Simulation summary

## cubic Y₂O₃ (Ia3̄, cubic), Y-site Ge neighboring Y-site Si, +2 charge state, on the yttrium site with 6 oxygen neighbors between 2.25 and 2.33 Å
DFT-r2SCAN results
Bader charge of one Y atom 3.3 Å from the defect center: 2.22 e
Bader charge of one O atom 3.4 Å from the defect center: -1.42 e
Bader charge of one O atom 3.5 Å from the defect center: -1.59 e
Bader charge of one O atom 3.6 Å from the defect center: -1.41 e
Bader charge of one O atom 4.6 Å from the defect center: -1.42 e
Bader charge of one Y atom 4.7 Å from the defect center: 2.21 e